Calculated properties

formula & symmetry & case & theory & remark & result \\
\hline
Si0.5Ge0.5(100)-(2×1), with one H on each dimer atom & - & Ge2H6 adsorbed, 1.22 nm² cell, gas at 10 Pa & transition-state theory on r2SCAN+rVV10 & not checked against measurements; one random arrangement of the alloy & log10 of the equilibrium fractional coverage by the intact molecule, ignoring reactions (250 °C) -9.0 \\
otherwise clean Si(001)-2x1 strained in plane by +3.0% & - & reaction H* + H* → H2(g) (recombinative desorption) at the two atoms of one dimer (Si-H and Si-H), 2.51 nm² cell & HSE06-D3(BJ)//r2SCAN+rVV10 & r2SCAN+rVV10 missed its lab check on barriers & activation barrier 2.46 eV; reverse barrier (from the adsorbed products) 0.43 eV \\
zinc blende GaSb & F-43m & B_Ga defect, neutral & DFT-PBEsol & - & distance from B to Sb (the 4 nearest Sb) 2.36 Å \\
ZnGaInO4 & P2/m & V_In defect, Ga and Zn ordered in rows, charge 0, spin 1/2, on the In site with 6 O at a mean 2.19 Å, about C1 symmetry & r2SCAN on HSE06 geometries & the state is in doubt & net spin on all the Ga atoms 0.00 electrons; net spin on all the In atoms 0.00 electrons; net spin on all the O atoms 1.00 electrons; net spin on all the Zn atoms 0.00 electrons \\
W (110), bare & - & reaction WCl5 → WCl5* (between the inhibitors) at a full inhibitor layer of butanethiol (bound by BuSH → C4H9* + S* + ½ H2; 2.7 per nm²), 1.48 nm² cell, gas at 10 Pa & transition-state theory on r2SCAN+rVV10 & not checked against measurements; from a constrained structure, not a true saddle; the adsorbed precursor is ionized, so this holds only at about one per cell; the inhibitors move aside, over an unknown barrier; the top may be a constrained point on the way into the layer; with estimated vibrations & log10 of the prefactor of the reaction from the adsorbed state in s⁻¹ (400 °C) 12.2; log10 of the rate constant of the reaction from the adsorbed state in s⁻¹ (400 °C) 10.2 \\
formation of the TiCl3⁻ product ion from gas-phase TiCl3(NCO)⁻ by NCO loss & - & - & ωB97M-V//ωB97X-D3(BJ) & not checked against measurements; far from the other functionals & dissociation energy at 0 K 4.69 eV \\
reaction SiF* + H* → HF* + Si* on Si-terminated Mo3Si(110) & - & - & rev-vdW-DF2 & this method missed its lab check & activation barrier from the separately adsorbed reactants 1.73 eV \\
ZnO & P63mc & wurtzite structure, in shear on (0001) along [1-100], other stresses relaxed & DFT (r2SCAN) & this method missed its lab check & ideal shear strength (first peak of the true stress) 8.28 GPa; ratio of the ideal strength to the shear modulus 0.211 \\
Zn-Zr co-doped wurtzite Al0.75Sc0.25N with 4.17% Zn and 4.17% Zr on the cation sites & - & stress-free, one quasi-random Al32Sc12Zr2Zn2N48 cell & r2SCAN+rVV10 & this method missed its lab check & electromechanical coupling kt² 17.5 % \\
Ru2Lu3Ge3 & Cmcm & r2SCAN structure, axes a < b < c & r2SCAN + spin-orbit coupling & - & product ρλ of resistivity and mean free path (constant mean free path, along a) 20.8 ×10⁻¹⁶ Ω m²; product ρλ of resistivity and mean free path (constant mean free path, along b) 41.3 ×10⁻¹⁶ Ω m²; product ρλ of resistivity and mean free path (constant mean free path, along c) 60.6 ×10⁻¹⁶ Ω m²; product ρλ of resistivity and mean free path (constant mean free path, from the conductivity's mean over directions) 33.8 ×10⁻¹⁶ Ω m² \\
non-crystalline In–Ga–Zn oxide with [In]:[Ga]:[Zn] = 1:3:6 & - & Ga atom (bonded to 4 O; 2.50 Å from the defect) at an O vacancy (charge +2; the missing O was bonded to 1 Ga and 3 Zn; nearest metals Zn at 2.2 Å, Ga at 2.5 Å, Zn at 2.6 Å, Zn at 2.7 Å and Zn at 3.4 Å) & HSE06 on r2SCAN geometries & such values missed their lab check; a learned potential made the glass & quadrupole coupling C_Q of ⁷¹Ga 17.3 MHz \\
bare (111)-oriented platinum surface & - & ordered monolayer of the thiol C12H10S (R-SH → RS* + ½ H2, R = biphenyl-4-yl) & optB88-vdW on rev-vdW-DF2 geometries & this kind of calculation missed its lab check & packing density with the lowest energy per molecule (out of 3.75, 4.28 and 5) 3.75 molecules/nm² \\
Ni & Fm-3m & Cd impurity on the (111) surface, unreconstructed, with the B step (close-packed, with a triangular microfacet), on the vicinal (332) surface with terraces 11.3 Å wide, one Cd per 7.3 Å of step, with Cd attached to the step as an adatom & RPBE on rescaled PBEsol geometries & - & magnetic moment of Cd 0.0 μB \\
gas-phase reaction HfCl3(OSiH3) → HfCl3 + OSiH3 & - & - & ωB97M-V//PBE0-D3(BJ) & not checked against measurements & bond dissociation enthalpy at 298 K 577.3 kJ/mol; Gibbs energy of reaction at 298 K and 1 bar 528 kJ/mol; Gibbs energy of reaction at 500 K and 1 bar 493 kJ/mol; Gibbs energy of reaction at 700 K and 1 bar 457 kJ/mol \\
AlCpCl2 adsorbed on Al-terminated Al3Ti(110) & - & - & RPBE//rev-vdW-DF2 & the same calculation in rev-vdW-DF2 missed its lab check on binding energies & harmonic free energy of adsorption at 10 Pa (200 °C) 0.47 eV; harmonic free energy of adsorption at 10 Pa (300 °C) 0.74 eV; harmonic free energy of adsorption at 10 Pa (400 °C) 1.01 eV \\
wurtzite GaN with Sc on 50% of the cation sites, with the dopants filling adjacent basal planes in turn & - & stress-free, Ga24Sc24N48 cell & DFT-PBEsol & not checked against measurements & electromechanical coupling kt² 5.2 % \\
elementary step SiF2I* → SiFI* + F* on the Si-terminated (011) surface of PtSi (axes b < a < c) & - & - & harmonic transition-state theory on optB88-vdW//rev-vdW-DF2 & the same calculation in rev-vdW-DF2 missed its lab check on barriers & log10 of the forward rate constant in s⁻¹ (200 °C) 6.2; log10 of the forward rate constant in s⁻¹ (300 °C) 7.3; log10 of the forward rate constant in s⁻¹ (400 °C) 8.1; log10 of the backward rate constant in s⁻¹ (300 °C, per site at unit coverages) 5.3 \\
Cr diffusion along the Σ7 (321)[-111] symmetric tilt grain boundary in fcc Au & - & - & RPBE & the same calculation in r2SCAN missed its lab check & migration barrier of the pair of substitutional Cr and a vacancy on Au sites (along [-111]) 0.48 eV \\
gas-phase reaction TeCl(OH) → TeCl + OH & - & - & a collision-limit estimate on ωB97M-V//PBE0-D3(BJ) & not checked against measurements; spin-orbit coupling is treated only roughly & log10 of an upper bound on the high-pressure rate constant in s⁻¹ (200 °C) -12.2; log10 of an upper bound on the high-pressure rate constant in s⁻¹ (300 °C) -7.2; log10 of an upper bound on the high-pressure rate constant in s⁻¹ (400 °C) -3.7 \\
SiBr4 on clean Mo(110) & - & coverage 0.89 per nm², reacted: split into SiBr (on Mo) and 3 × Br (on Mo), 3 Br-Si bonds opened & vdW-DF2 & the same calculation in r2SCAN+rVV10 missed its lab check & reactive adsorption energy from the gas (negative if exothermic) -5.44 eV \\
*CNH → *CN + *H on the Al/Ni-terminated NiAl(110) facet & - & - & r2SCAN+rVV10//rev-vdW-DF2 & not checked against measurements & reaction energy (each species adsorbed separately) -0.19 eV \\
β-Si3N4(0001) with 6.0 NH2 and 6.0 NH per nm² & - & band of the antisymmetric N-H stretch of hydrogen-bonded NH2 bonded to N (mixed with the N-H stretch of NH bonded to Mo and N; one mode per cell) at the reacting site after the step N-MoF5* + N2H4 → N-MoF4(NHNH2)* + HF (earlier: MoF6 binds at N-H and loses F as HF; one surface proton had also moved), 1.5 nm² cell & r2SCAN+rVV10 & the product may have lower forms & mean length of the stretching bonds 1.017 Å; Cartesian force constant between the bond's two atoms (along the bond) 39.6 eV/Å²; share of the named motion in the band 59 %; hydrogen-bond length from H to F 1.93 Å \\
Al2O3 on GaAs(001) with Ga termination & - & O atom (bonded to 3 Al at 1.81 to 1.90 Å; 5.2 Å into the amorphous Al2O3 from the interface) in a stack & hybrid DFT (HSE06) & one small model of the interface & intrinsic-atomic-orbital (IAO) charge of O (ground state) -0.88 e \\
non-crystalline In–Ga–Zn oxide with [In]:[Ga]:[Zn] = 3:1:1 & - & O atom (bonded to 3 In and 1 Zn; 3.06 Å from the defect) at interstitial H (charge -1; as H on metal; nearest metals In at 1.8 Å, Ga at 1.9 Å, In at 2.8 Å, In at 3.0 Å and In at 3.2 Å) & DFT (r2SCAN) & such values missed their lab check; a learned potential made the glass; usually not the lowest form at this charge & quadrupole coupling C_Q of ¹⁷O -2.18 MHz; field-gradient asymmetry η 0.73 \\
WF5 adsorbed on Si-terminated tetragonal WSi2(112) & - & - & rev-vdW-DF2 & this method missed its lab check on binding energies; some starts fell apart, so it may be short-lived & harmonic free energy of adsorption at 10 Pa (200 °C) -0.95 eV; harmonic free energy of adsorption at 10 Pa (300 °C) -0.65 eV; harmonic free energy of adsorption at 10 Pa (400 °C) -0.36 eV \\
reaction TiCl* + H* → Ti* + HCl* on Si-terminated TiSi(210) (axes b < c < a) & - & - & rev-vdW-DF2 & this method puts whole depositions too far uphill & reaction energy (each species adsorbed separately) 2.30 eV \\
TiCl4 adsorbed on Ir(111)-(2×2)-O with 0.25 ML O in fcc hollows & - & coverage 0.98 per nm², intact & vdW-DF2 & - & shortest bond from adsorbate Ti to surface O 1.98 Å \\
Mo_5 cluster on α-cristobalite SiO2(101) with 4.9 Si-CH3 groups per nm² & - & lowest form found, unreacted with the surface & r2SCAN+rVV10 & this method missed its lab check; rests on an intact structure that is metastable against reacting with the surface & binding energy per atom against isolated adatoms (positive if bound) 2.29 eV; energy to detach one atom as an isolated adatom 3.56 eV; energy to split into adsorbed clusters of 3 and 2 atoms 4.47 eV \\
hydroxylated m-HfO2(-111) with 2.3 terminal OH, 2.3 bridging OH and 2.3 adsorbed H2O per nm² & - & band of the O-H stretch of OH bonded to Hf (3 modes per cell), 1.3 nm² cell & DFT-PBEsol & not checked against measurements & infrared intensity (per cell, field normal to the surface) 21 km/mol \\
bare cubic TaN(100), distorted & - & Mo(CO)6 adsorbed, 1.54 nm² cell & RPBE//r2SCAN+rVV10 & not checked against measurements; a structure isn't fully relaxed; its electronic state is in doubt; the ideal slab's distortion is peculiar to this cell & molecular adsorption energy (negative if bound) -0.27 eV \\
the gas-phase reaction Ni(CO)3(PEt3) → Ni(CO)2(PEt3) + CO & - & - & a collision-limit estimate on CCSD(T)//PBE0-D3(BJ) & not checked against measurements; the program warned about an electronic state & log10 of an upper bound on the high-pressure rate constant in s⁻¹ (200 °C) 3.9; log10 of an upper bound on the high-pressure rate constant in s⁻¹ (300 °C) 6.5; log10 of an upper bound on the high-pressure rate constant in s⁻¹ (400 °C) 8.4 \\
the product complex of the gas-phase ligand exchange Pt(MeCp)(CH3)3 + AlI3 → Pt(MeCp)(CH3)2I + Al(CH3)I2 & - & singlet & ωB97X-D3(BJ) & - & Al-C distance (bond that the reaction forms) 1.94 Å; Al-C Mayer bond order (bond that the reaction forms) 1.15 \\